Simulation summary

compound; system; method; result
gaseous FeCpH(CO); name: carbonyl(cyclopentadienyl)hydridoiron; ωB97X-D3(BJ); "Hirshfeld spin density on the terminal H of the central Fe atom -0.04; Hirshfeld fragment spin population ρ_spin of the carbonyl ligand -0.02"
gaseous FeCpH(CO)2⁺; doublet, cation of: dicarbonyl(cyclopentadienyl)hydridoiron; ωB97X-D3(BJ); "Hirshfeld spin density on the terminal H of the central Fe atom -0.02; ρ_spin per CO ligand (Hirshfeld) 0.03"